SiS2 (P21/c), B on Si's site, in the growth that favours it most by r2SCAN+rVV10 with HSE06 band edges → defect formation energy at the valence band maximum (q = +1) 0.82 eV, defect formation energy at the valence band maximum (q = 0) 1.16 eV, defect formation energy at the valence band maximum (q = -1) 2.64 eV
PtS (#84), point defect V_Pt, site 2e at 0 0 0.25, in the growth that favours it most by r2SCAN with HSE06 band edges → defect formation energy at the valence band maximum (q = 0) 2.54 eV, defect formation energy at the valence band maximum (q = -1) 2.60 eV, defect formation energy at the valence band maximum (q = -2) 2.83 eV
zinc-blende InSb (#216), point defect Sb_In, in the growth that favours it most by r2SCAN+rVV10 with HSE06 band edges (remark: further charges may be stable) → defect formation energy at the valence band maximum (q = +2) 0.72 eV, defect formation energy at the valence band maximum (q = +1) 0.88 eV
Sr₂CrN₃ (#2), point defect V_Cr, in the growth that favours it most by r2SCAN with HSE06 band edges → defect formation energy at the valence band maximum (q = +2) 2.29 eV, defect formation energy at the valence band maximum (q = +1) 2.61 eV, defect formation energy at the valence band maximum (q = 0) 3.87 eV